[r2SCAN] N on O's site with added H near the interface of amorphous Al2O3 on amorphous InGaZnO4, 2.7 Å into the amorphous InGaZnO4 from interface 2 (remark: one site in one model; the defect moves or rebonds away from this site; an unsure charge correction; the passivant doesn't stay bonded at the defect; a nearby site is lower; a lower state of another sort isn't counted; includes a wider rearrangement of the stack; not checked against measurements): H binding energy at fixed charge state q = +5 (free-atom reference, positive = bound) = 3.16 eV, binding energy E_b referenced to an isolated H atom, positive for a bound state, for the Fermi level at the valence band maximum of amorphous InGaZnO4 = 4.07 eV
[DLPNO-CCSD(T)/CBS//B3LYP-D4 plus ωB97M-V/SMD solvation] reaction of H2O2 with SiF3–OSiH3 (model compound for SiO2) in water that cleaves the Si–O linkage but not the reagent's O–O bond, 3 further explicit waters, etchant at 1 mol/L, associative path (remark: this method missed its lab check): ΔG‡(25 °C, largest rise from reactants or any earlier minimum) = 74.8 kJ mol⁻¹, log10 of the Eyring rate constant per bond (s⁻¹) at 25 °C and 1 M etchant = -0.3
[rev-vdW-DF2 on r2SCAN+rVV10 geometries] amorphous Zr2Al2O7, reaction Al-O + H2 → Al-H + H-O of one molecule with one Al-O bond, at one 1.83 Å bond picked as typical, with the attacked Al bonded to 5 O, and the leaving O to 2 Al and 1 Zr at angles of 105° and 152° to the bond (remark: the same calculation in r2SCAN+rVV10 missed its lab check on reaction energies; a learned potential made the glass; other bonds change too; the search is unsure in glasses with a metal): energy of reaction from the separated gas molecule and glass, negative when energetically favored = 1.54 eV
[LDA] bilayer of GaSe-type Ga2SSe (S-Ga-Ga-Se from the bottom) on H-MoTe2 in AbA BaaB stacking, sites lettered from the bottom, anions in capitals, strained to a common lattice (remark: not checked against measurements): valence band edge referenced to the upper vacuum level = -5.035 eV, conduction band minimum relative to the top vacuum level = -3.954 eV
[r2SCAN with HSE06 band edges] Al7BN8 [Cm], Si dopant on a N site (SiN), an ordered alloy, on the 2a site with 1 B + 3 Al neighbours at a mean 1.83 Å, in the growth that favours it most, with chemical potentials relative to the elements of 0 eV for Si and -2.69 eV for N (remark: the host itself is unstable; the chemical potentials are unsure; not checked against measurements): formation energy (charge +2, Fermi level at VBM) = 0.82 eV, formation energy (charge +1, Fermi level at VBM) = 3.16 eV, formation energy (charge 0, Fermi level at VBM) = 5.61 eV, formation energy (charge -1, Fermi level at VBM) = 8.86 eV
[rev-vdW-DF2] Hf/N-terminated HfN(100) with adsorbed NO: minimum bond length from adsorbed-species nitrogen to surface hafnium = 1.96 Å, minimum bond length from adsorbed-species oxygen to surface hafnium = 2.06 Å, N-O bond length of the adsorbed species = 1.36 Å
[RPBE ΔSCF on r2SCAN+rVV10 geometries] adsorbate-free Rh (111) facet, surface Rh atom (bonded to 9 Rh, and to N of the adsorbate; 0.1 Å above the adsorbate-free surface's top heavy atom) beside intact adsorbed tBuNH2, coverage 1.01 per nm² (remark: its lab check passed, but had no case like this): Rh 3d5/2 core-level binding energy relative to E_F (calibrated against one experimental peak) = 307.10 eV, XPS chemical shift of Rh 3d5/2 from the substrate component = -0.12 eV
[ωB97X-D3(BJ)] intermediate of the gas-phase ligand exchange Rh(C2H4)2(acac) + GeH4 → RhH(C2H4)2 + GeH3OC(CH3)(CHC(CH3)(O)), singlet, whose only reacting bonds are the old Rh-O and the new Rh-H; acac: acetylacetonate: length of the Rh–O bond that is cleaved in the reaction = 2.05 Å, MBO(Rh–O) for the bond broken during the reaction = 0.78, length of the Ge–H bond that is cleaved in the reaction = 2.57 Å, MBO(Ge–H) for the bond broken during the reaction = 0.07, r_Rh–H (bond formed during the reaction) = 1.54 Å, Mayer bond index of the Rh-H bond that the reaction creates = 0.86
[RPBE//rev-vdW-DF2] elementary step Si3H8* → SiH3SiH2SiH2* + H* on NbSi2(10-12) (Si termination) with N(CH3)2 pre-adsorbed at 3.9 per nm², 1.53 nm² cell (remark: an adsorbed state may be short-lived; it may split as it lands; the surface itself rearranges; the layer rearranges into a higher form than its reference, and a lower one may exist; the reactant is unbound in this method, so this means little): transition-state energy relative to the adsorbed reactant = 1.07 eV
[r2SCAN molecular dynamics] fluorinated rutile GeO2(110), with 5.6 terminal F and 5.6 bridging F per nm², recoil ejection of O from the surface, kick along the outward normal to the O atom, which has 3 O-Ge bonds to the surface and lies 1.85 Å below the highest atom, 1.07 nm² cell at 0 K (remark: not checked against measurements; from the kinematics of one elastic head-on hit from behind, so not a sputtering threshold): kinematic minimum of the He ion energy for producing the threshold recoil = 17.1 eV, kinematic minimum of the Ne ion energy for producing the threshold recoil = 11.1 eV, kinematic minimum of the Ar ion energy for producing the threshold recoil = 13.4 eV, kinematic minimum of the Kr ion energy for producing the threshold recoil = 20.4 eV, kinematic minimum of the Xe ion energy for producing the threshold recoil = 28.3 eV, minimum incident electron energy to transfer the threshold recoil energy = 74.5 keV
[r2SCAN on r2SCAN+rVV10 geometries] free-standing (001) slab of tetragonal (P42/nmc) ZrO2 with 6 cation layers, indexed on a 3.6 × 3.6 × 5.2 Å cell, with 2 × (O added as a peroxide) on each face per 26 Å² cell (remark: not checked against measurements; the bare film is only metastable): adsorption energy per O atom as peroxide, relative to the bare film and O2 (negative if favorable) = 0.431 eV
[r2SCAN] missing O atom with F added, near the boundary of amorphous La2O3 on amorphous SiO2, 2.4 Å into the amorphous La2O3 from interface 1 (remark: one site in one model; a lower electronic state wasn't relaxed; includes a wider rearrangement of the stack; not checked against measurements): binding energy (positive if bound) relative to interstitial F 5.2 Å into the amorphous La2O3, Fermi level at the CBM of amorphous La2O3 = -0.26 eV
[r2SCAN+rVV10] free-standing (-101) slab of monoclinic (P21/c) HfO2 with 8 cation layers, with 5 H2O taken up on each face per 35 Å² cell (remark: not checked against measurements): interlayer spacing between cation layers 1 and 2 (numbered from the surface, averaged over both faces) = 1.877 Å, interlayer spacing between cation layers 2 and 3 (numbered from the surface, averaged over both faces) = 2.017 Å, interlayer spacing between cation layers 3 and 4 (numbered from the surface, averaged over both faces) = 1.974 Å, interlayer spacing between cation layers 4 and 5 (numbered from the surface, averaged over both faces) = 1.963 Å
[DD-PBE0 on r2SCAN+rVV10 cells] organosilicate glass (SiCOH) with one methyl group to three Si (remark: the glass is a bond-switching model): theoretical bandgap including band-tail states = 10.12 eV
[r2SCAN on r2SCAN+rVV10 geometries] hydroxylated (0001) surface of hexagonal La2O3 with 10.0 OH groups per nm², surface O atom (bonded to 3 La, and to Al of the adsorbate; 0.7 Å below the adsorbate-free surface's top heavy atom) beside the adsorbed product of the step O-H* + AlMe2Cl → O-AlMeCl* + CH4, coverage 0.83 per nm² (remark: one of several forms of this termination; the surface is metastable, as it has a lower form; the product may have lower forms): Bader effective charge of oxygen in the ground state = -1.53 e
[r2SCAN] LiF [Fm-3m], cleavage along the (100) plane, cut between atomic planes 1.99 Å apart, with Li and F outermost on both sides (remark: may be a few % off, from the grid): cleavage stress σ at an opening of 1.4 Å (unrelaxed) = 2.49 GPa, cleavage stress σ at an opening of 1.9 Å (unrelaxed) = 0.82 GPa, cleavage stress σ at an opening of 2.6 Å (unrelaxed) = 0.03 GPa, cleavage stress σ at an opening of 3.6 Å (unrelaxed) = -0.09 GPa